Crystal & Space group & Functional & Result & expt. \\
\hline
Cl6 Re1 V1 & No. 162 & r2SCAN meta-GGA & net magnetic moment 0.00 μB/atom & - \\
Cs2 Mn1 Se2 & No. 72 & r²SCAN+rVV10 & density 4.47 g/cm³; energy above competing phases -35 meV/atom; cohesive energy 3.40 eV/atom & - \\
As1 Ba1 Be1 H1 & No. 156 & r2SCAN meta-GGA & net magnetic moment 0.00 μB/atom & - \\
As2 Au1 Be2 Na1 & No. 164 & HSEsol & theoretical band gap 0.28 eV & - \\
Au1 Li1 Mg1 Sn1 & No. 216 & DFT (PBE) & formation energy -0.41 eV/atom & - \\
Mg1 Mn1 Rh1 Sn1 & No. 119 & r2SCAN meta-GGA & net magnetic moment 1.03 μB/atom & - \\
β-cadmium(II) oxalate & - & HSE06 hybrid DFT & theoretical least direct gap 5.26 eV; density 3.88 g/cm³; energy above competing phases 84 meV/atom & - \\
CeRuP & I41md & r2SCAN meta-GGA & density 7.91 g/cm³; energy above competing phases 92 meV/atom; cohesive energy 5.64 eV/atom; states at Fermi level 0.81 per eV per atom & - \\
K1 O6 Ti2 V1 & No. 2 & r²SCAN+rVV10 & shear modulus 27 GPa; Young's modulus 72 GPa & - \\
Al3 Ce3 Cu1 Ga2 & No. 189 & DFT (PBE) & largest atomic moment 0.50 μB; magnetisation 0.00 T; size of the spin polarisation at Fermi level 0.0 %; lead of parallel spins over the best other order -3 meV per magnetic atom & - \\
BiI3-type vanadium tribromide & - & r²SCAN+rVV10 & splitting of the conduction edge between the spins 0.00 eV & - \\
Cs1 F6 Rb1 Zr1 & No. 186 & HSE06 hybrid DFT & theoretical least direct gap 9.29 eV & - \\
C1 I2 Y2 & No. 164 & HSE06 hybrid DFT & theoretical least direct gap 1.61 eV & - \\
MgTi2Si2 & P4/mbm & r2SCAN meta-GGA & density 3.71 g/cm³; energy above competing phases 135 meV/atom; cohesive energy 4.59 eV/atom; states at Fermi level 0.76 per eV per atom & - \\
Co1 Fe1 O4 V1 & No. 74 & r²SCAN+U & net magnetic moment 0.00 μB/atom & - \\
PrFeB4 & Cmmm & DFT (PBE) & shear modulus 150 GPa; Young's modulus 354 GPa & - \\
Cr1 Na1 O6 Tc2 & No. 146 & r²SCAN+U & net magnetic moment 0.00 μB/atom & - \\
C4 Cr2 Ti1 V1 & No. 164 & r2SCAN meta-GGA & volume 8.9 Å³/atom & - \\
Ir3 Pa1 & No. 221 & r2SCAN meta-GGA & formation energy -0.89 eV/atom & - \\
2H-LiTaS2 & P63/mmc & HSE06 hybrid DFT & bulk modulus in HSE06 93 GPa; shear modulus in HSE06 66 GPa; Young's modulus in HSE06 161 GPa & - \\
Cl4 Ge1 V1 & No. 24 & r²SCAN+U & largest atomic moment 2.49 μB; magnetisation 0.00 T; lead of parallel spins over the best other order -11.2 meV per magnetic atom & - \\
Mn3 O6 Sr1 & No. 146 & r2SCAN meta-GGA & density 4.49 g/cm³; energy above competing phases 66 meV/atom; cohesive energy 5.15 eV/atom & - \\
Al4 Co1 Li1 Pt1 & No. 123 & DFT (PBE) & formation energy -0.57 eV/atom & - \\
N1 O5 Rb1 Ru3 & No. 11 & r²SCAN+rVV10 & volume 14.9 Å³/atom & - \\
B1 Nb2 Rh6 & No. 225 & r2SCAN meta-GGA & volume 13.8 Å³/atom & - \\
calcium hexafluoroplumbate(IV) & No. 63 & HSE06 hybrid DFT & net magnetic moment 0.00 μB/atom & - \\
Al3 Th1 & No. 221 & r2SCAN meta-GGA & theoretical band gap 0.00 eV & Al3 Th1 (P63/mmc): band gap 0 eV (a metal, no gap) \\
RbTlCa2F6 & Fm-3m & r2SCAN meta-GGA & net magnetic moment 0.00 μB/atom & - \\
K1 Nb1 O6 W1 & No. 46 & HSE06 hybrid DFT & theoretical band gap 4.67 eV & - \\
SrNiPt3B & P6/mmm & r2SCAN meta-GGA & density 12.92 g/cm³; energy above competing phases 44 meV/atom; cohesive energy 5.56 eV/atom; states at Fermi level 0.50 per eV per atom & - \\
C2 Na6 O7 & No. 147 & DFT (PBE) & density 2.23 g/cm³; energy above competing phases 57 meV/atom; cohesive energy 4.52 eV/atom & - \\
Ba1 Cu2 H1 & No. 156 & r2SCAN meta-GGA & net magnetic moment 0.00 μB/atom & - \\